{"compound": "amorphous InGaZnO4 of low density (4.75 g/cm³)", "system": "In atom (bonded to 5 O and 1 H; to 6 O without the defect; 2.20 Å from the defect) at interstitial H (charge -1; as H on metal; nearest metals Zn at 1.7 Å, In at 2.2 Å, In at 2.2 Å, Ga at 2.9 Å and In at 3.3 Å)", "method": "r2SCAN meta-GGA", "remark": "not checked against measurements; a learned potential made the glass; usually not the lowest form at this charge; includes a lasting rearrangement of the glass; without the cell's charged background, about 0.2 eV higher per unit of positive charge; with the core hole its sign may differ", "In 1s BE shift (initial state only) vs. mean In BE of the defect-free film [eV]": 0.01, "initial-state contribution to the In 1s binding energy shift, referenced to the same atom with no defect present [eV]": 0.03}
{"compound": "amorphous In-Ga-Zn oxide (In:Ga:Zn = 2:1:1)", "system": "In atom (bonded to 4 O; 3.33 Å from the defect) at an O vacancy (charge +2; the missing O was bonded to 3 In and 1 Zn; nearest metals In at 2.2 Å, In at 2.6 Å, Zn at 2.7 Å, In at 2.7 Å and In at 3.3 Å)", "method": "r2SCAN meta-GGA", "remark": "not checked against measurements; a learned potential made the glass; includes a lasting rearrangement of the glass; without the cell's charged background, about 0.2 eV higher per unit of positive charge; with the core hole its sign may differ", "In 1s BE shift (initial state only) vs. mean In BE of the defect-free film [eV]": 0.57, "initial-state contribution to the In 1s binding energy shift, referenced to the same atom with no defect present [eV]": 0.11}
{"compound": "amorphous In-Ga-Zn oxide (In:Ga:Zn = 5:1:6)", "system": "In atom (bonded to 5 O and 1 H; to 6 O without the defect; 1.83 Å from the defect) at an O vacancy holding one H (charge -1; as H on metal; the missing O was bonded to 1 In, 1 Ga and 2 Zn; nearest metals Zn at 1.9 Å, Ga at 1.9 Å, In at 2.2 Å, Zn at 2.3 Å and Zn at 3.4 Å)", "method": "r2SCAN meta-GGA", "remark": "not checked against measurements; a learned potential made the glass; it may ionize in a larger cell; metals trap two of the electrons, and in HSE06 such forms are almost never as stable as charge +1; without the cell's charged background, about 0.2 eV higher per unit of positive charge; with the core hole its sign may differ", "In 1s BE shift (initial state only) vs. mean In BE of the defect-free film [eV]": 0.32, "initial-state contribution to the In 1s binding energy shift, referenced to the same atom with no defect present [eV]": 0.40}